Compound & Symmetry & Case & Method & Theoretical band-gap energy [eV] & expt. \\
\hline
tetragonal O4SiSn & I-4, no. 82 & under biaxial strain of +3% in the (001) plane & DD-r2SCANH & 7.83 & - \\
rhombohedral indium gallium phosphide (InGa4P5) & R3m, no. 160 & [0001] axis strained uniaxially by +1% & HISS & 2.24 & - \\
w-BN & P63mc & - & GGA-PBEsol & 4.96 & BN (phase not stated): band gap 6.4 eV (300 K, indirect) \\
InAlB2Sb3P & Pmm2 & - & HSE & 0.00 & - \\
triclinic yttrium aluminum indium bromide (Y2AlInBr8) & P-1, no. 2 & at the lattice parameters of Y2AlInI8 & DSH & 4.23 & - \\
hexagonal zinc oxide & P63mc, no. 186 & under biaxial strain of +1% in the (11-20) plane & MS0 & 0.90 & unstrained ZnO (hexagonal): band gap 3.2 eV (300 K, direct) \\
tetragonal cesium zinc thallium fluoride (CsZnTlF4) & I4mm, no. 107 & - & HSE & 5.46 & - \\
trigonal Ga2SSe & P3m1, no. 156 & [1-100] axis strained uniaxially by +0.5% & HSE06+D3(BJ) & 1.95 & - \\